| compound | space group | theory | density [g cm⁻³] | signed distance to the hull of all other phases (positive above) [meV atom⁻¹] | atomization energy per atom [eV/atom] | experimental value |
|---|---|---|---|---|---|---|
| lithium zinc vanadate | P2$_{1}$, no. 4 | r2SCAN | 3.52 | 50 | 5.00 | LiZnVO4 (spinel, Fd-3m): density 4.34 g/cm³ (high-pressure spinel form, X-ray density) |